First-principles data

Crystal	Space group	Functional	Square root of the per-axis mean-square displacement (MSD) of Ca at 298 K [Å]	Square root of the per-axis mean-square displacement (MSD) of Co at 298 K [Å]	Square root of the per-axis mean-square displacement (MSD) of Zr at 298 K [Å]	Square root of the per-axis mean-square displacement (MSD) of O at 298 K [Å]
ZrCoCa2O6	P21/c, #14	r²SCAN+U	0.082	0.051	0.057	0.079